First-principles data

## (010)-oriented orthorhombic TlF₃ surface [Pnma], 10.6 Å thick
HSEsol results
ionisation energy: 11.08 eV

## AgBSe₂, germanium-on-boron substitution in a sheet, substituted fraction x = 1/8
HISS results
remark: doubtful
ionisation energy: 5.81 eV

## (112̄0)-oriented trigonal SrAlSiH surface [P3m1], 16.8 Å thick
r²SCAN+D3(BJ) results
ionisation energy: 4.16 eV

## (101̄0)-oriented hexagonal CsH surface [P6₃/mmc], 14.9 Å thick
SCAN+rVV10 results
ionisation energy: 2.33 eV